First-principles data

Within PBEsol on r2SCAN geometries, lanthanum interstitial in amorphous Ru50Ti50 (relaxed from the largest voids, mean over sites) (remark: the same calculation in r2SCAN missed its lab check; a learned potential made the glass; single hops understate the barrier to diffusion) is found to have a minimum migration energy for one hop of 1.28 eV. boron interstitial in amorphous W64B20N16 (relaxed from the largest voids, mean over sites) was studied in RPBE on r2SCAN geometries (remark: the same calculation in r2SCAN missed its lab check; a learned potential made the glass; the glass settled further at some sites; single hops understate the barrier to diffusion), where its minimum migration energy for one hop equals 1.27 eV and its solution energy at the easiest hop's saddle against bulk B equals 1.03 eV. boron interstitial in amorphous Ru70Ta30 (relaxed from the largest voids, mean over sites) was studied in PBEsol on r2SCAN geometries (remark: the same calculation in r2SCAN missed its lab check; a learned potential made the glass; single hops understate the barrier to diffusion), where its minimum migration energy for one hop equals 1.13 eV. zinc interstitial in amorphous Ti47N33O20 (relaxed from the largest voids, mean over sites) was studied in RPBE on r2SCAN geometries (remark: the same calculation in r2SCAN missed its lab check; a learned potential made the glass; the glass settled further at some sites; single hops understate the barrier to diffusion), where its minimum migration energy for one hop equals 1.06 eV and its solution energy at the easiest hop's saddle against bulk Zn equals 2.63 eV. an extra Re atom in amorphous TaC (relaxed from the largest voids, mean over sites) was studied in PBEsol on r2SCAN geometries (remark: the same calculation in r2SCAN missed its lab check; a learned potential made the glass; the glass settled further at some sites; other atoms move most in some hops; single hops understate the barrier to diffusion), where its minimum migration energy for one hop equals 1.48 eV. Within RPBE on r2SCAN geometries, rhenium interstitial in amorphous ZrB2 (relaxed from the largest voids, mean over sites) (remark: the same calculation in r2SCAN missed its lab check; a learned potential made the glass; single hops understate the barrier to diffusion) is found to have a minimum migration energy for one hop of 2.88 eV and a solution energy at the easiest hop's saddle against bulk Re of 2.92 eV. Within r2SCAN meta-GGA, phosphorus interstitial in amorphous Ti47N33O20 (relaxed from the largest voids, mean over sites) (remark: this method missed its lab check; a learned potential made the glass; the glass settled further at some sites; some hops don't start from their lowest state; single hops understate the barrier to diffusion) is found to have a minimum migration energy for one hop of 1.73 eV and a solution energy at the easiest hop's saddle against bulk P of 1.48 eV. Within RPBE on r2SCAN geometries, hafnium interstitial in amorphous Ru70Ta30 (relaxed from the largest voids, mean over sites) (remark: the same calculation in r2SCAN missed its lab check; a learned potential made the glass; single hops understate the barrier to diffusion) is found to have a minimum migration energy for one hop of 2.01 eV. an extra Re atom in amorphous Hf41Si11N48 (relaxed from the largest voids, mean over sites) was studied in PBEsol on r2SCAN geometries (remark: the same calculation in r2SCAN missed its lab check; a learned potential made the glass; single hops understate the barrier to diffusion), where its minimum migration energy for one hop equals 1.62 eV and its solution energy at the easiest hop's saddle against bulk Re equals 2.62 eV. an extra Hf atom in amorphous ZrB2 (relaxed from the largest voids, mean over sites) was studied in PBEsol on r2SCAN geometries (remark: the same calculation in r2SCAN missed its lab check; a learned potential made the glass; other atoms move most in some hops; the glass settled further at some sites; single hops understate the barrier to diffusion), where its minimum migration energy for one hop equals 4.17 eV and its solution energy at the easiest hop's saddle against bulk Hf equals 4.14 eV. an extra Nb atom in amorphous Ti38B25N37 (relaxed from the largest voids, mean over sites) was studied in RPBE on r2SCAN geometries (remark: the same calculation in r2SCAN missed its lab check; a learned potential made the glass; the glass settled further at some sites; single hops understate the barrier to diffusion), where its minimum migration energy for one hop equals 2.13 eV and its solution energy at the easiest hop's saddle against bulk Nb equals 1.82 eV. Within r2SCAN meta-GGA, gold interstitial in amorphous WSi2 (relaxed from the largest voids, mean over sites) (remark: this method missed its lab check; a learned potential made the glass; other atoms move most in some hops; single hops understate the barrier to diffusion) is found to have a minimum migration energy for one hop of 1.23 eV and a solution energy at the easiest hop's saddle against bulk Au of 1.76 eV. Within r2SCAN meta-GGA, antimony interstitial in amorphous W4N (relaxed from the largest voids, mean over sites) (remark: this method missed its lab check; a learned potential made the glass; single hops understate the barrier to diffusion) is found to have a minimum migration energy for one hop of 1.97 eV and a solution energy at the easiest hop's saddle against bulk Sb of 3.83 eV. lithium interstitial in amorphous Cu50Ta50 (relaxed from the largest voids, mean over sites) was studied in RPBE on r2SCAN geometries (remark: the same calculation in r2SCAN missed its lab check; a learned potential made the glass; single hops understate the barrier to diffusion), where its minimum migration energy for one hop equals 0.83 eV. beryllium interstitial in amorphous Ti38B25N37 (relaxed from the largest voids, mean over sites) was studied in r2SCAN meta-GGA (remark: this method missed its lab check; a learned potential made the glass; some hops end in hardly any well; single hops understate the barrier to diffusion), where its minimum migration energy for one hop equals 1.17 eV and its solution energy at the easiest hop's saddle against bulk Be equals 0.90 eV. Within RPBE on r2SCAN geometries, zinc interstitial in amorphous TiSi (relaxed from the largest voids, mean over sites) (remark: the same calculation in r2SCAN missed its lab check; a learned potential made the glass; single hops understate the barrier to diffusion) is found to have a minimum migration energy for one hop of 0.88 eV and a solution energy at the easiest hop's saddle against bulk Zn of 1.49 eV. Within RPBE on r2SCAN geometries, an V atom inserted into amorphous Pd80Si20 (relaxed from the largest voids, mean over sites) (remark: the same calculation in r2SCAN missed its lab check; a learned potential made the glass; single hops understate the barrier to diffusion) is found to have a minimum migration energy for one hop of 0.81 eV. Within RPBE on r2SCAN geometries, germanium interstitial in amorphous TiB2 (relaxed from the largest voids, mean over sites) (remark: the same calculation in r2SCAN missed its lab check; a learned potential made the glass; other atoms move most in some hops; the glass settled further at some sites; some hops end in hardly any well; some hops don't start from their lowest state; single hops understate the barrier to diffusion) is found to have a minimum migration energy for one hop of 1.78 eV. potassium interstitial in amorphous Ir45Ta55 (relaxed from the largest voids, mean over sites) was studied in PBEsol on r2SCAN geometries (remark: the same calculation in r2SCAN missed its lab check; a learned potential made the glass; single hops understate the barrier to diffusion), where its minimum migration energy for one hop equals 2.24 eV. an extra Na atom in amorphous Ru72B28 (relaxed from the largest voids, mean over sites) was studied in PBEsol on r2SCAN geometries (remark: the same calculation in r2SCAN missed its lab check; a learned potential made the glass; other atoms move most in some hops; single hops understate the barrier to diffusion), where its minimum migration energy for one hop equals 1.75 eV. Within RPBE on r2SCAN geometries, an extra Ga atom in amorphous Ti47N33O20 (relaxed from the largest voids, mean over sites) (remark: the same calculation in r2SCAN missed its lab check; a learned potential made the glass; the glass settled further at some sites; some hops end in hardly any well; single hops understate the barrier to diffusion) is found to have a minimum migration energy for one hop of 0.90 eV and a solution energy at the easiest hop's saddle against bulk Ga of 2.61 eV. Within r2SCAN meta-GGA, an extra Pd atom in amorphous WSi2 (relaxed from the largest voids, mean over sites) (remark: this method missed its lab check; a learned potential made the glass; other atoms move most in some hops; single hops understate the barrier to diffusion) is found to have a minimum migration energy for one hop of 0.89 eV and a solution energy at the easiest hop's saddle against bulk Pd of -0.09 eV. titanium interstitial in amorphous W64B20N16 (relaxed from the largest voids, mean over sites) was studied in PBEsol on r2SCAN geometries (remark: the same calculation in r2SCAN missed its lab check; a learned potential made the glass; the glass settled further at some sites; some hops don't start from their lowest state; single hops understate the barrier to diffusion), where its minimum migration energy for one hop equals 2.35 eV and its solution energy at the easiest hop's saddle against bulk Ti equals 1.22 eV. Within r2SCAN meta-GGA, an extra Bi atom in amorphous Ru50Zr50 (relaxed from the largest voids, mean over sites) (remark: this method missed its lab check; a learned potential made the glass; single hops understate the barrier to diffusion) is found to have a minimum migration energy for one hop of 1.24 eV.